| formula | case | functional | net spin on all the In atoms [electrons] | net spin on all the O atoms [electrons] | net spin on all the Rh atoms [electrons] |
|---|---|---|---|---|---|
| cubic indium(III) oxide | Rh replacing In, charge +1, spin 1/2, on the In site with 6 O at a mean 2.18 Å, about Ci symmetry | r2SCAN on HSE06 geometries | 0.02 | 0.30 | 0.69 |